First-principles data

r²SCAN on HSE06 geometries run on baddeleyite (zirconia), F–Al complex (F_i–Al_Zr), charge -1, spin 1/2, about C1 symmetry, nucleus: Zr with 7 O at 2.09 to 2.29 Å and 1 F at 2.15 Å, 2.21 Å from the atom with the most spin (remark: this charge is never the stable one; the isotropic part is numerically unsure by about 3 MHz; the isotropic part lacks core polarization; in a test radical the isotropic part was over 25% off the all-electron value) finished: ⁹¹Zr isotropic hyperfine coupling constant = 11.0 MHz
PBEsol on HSE06 geometries run on zirconium silicate (ZrSiO4) (I4_1/amd), H–H complex (H_i–H_i), charge -1, spin 1/2, about C1 symmetry, nucleus: Zr with 8 O at 2.15 to 2.30 Å and 2 H at 2.29 to 2.46 Å, 3.63 Å from the atom with the most spin (remark: hardly checked against measurements for such a metal; this charge is never the stable one; much of the isotropic part may be the PAW potential's error; the isotropic part is numerically unsure by about 3 MHz; the orbital term is left out, and may be large; the isotropic part lacks core polarization) finished: ⁹¹Zr isotropic hyperfine coupling constant = 28.4 MHz